Computed values

Mg2RuInGa2 [C2/m] | PBEsol (remark: doubtful: the cell and its end members may not have kept one structure) | energy of mixing from Mg2RuGa3 and Mg2RuIn3 in the R-3m structure: 20.61 meV/atom
Mg2RuIn2Ga [C2/m] | OFR2 (remark: doubtful: the cell and its end members may not have kept one structure) | energy of mixing from Mg2RuGa3 and Mg2RuIn3 in the R-3m structure: 19.50 meV/atom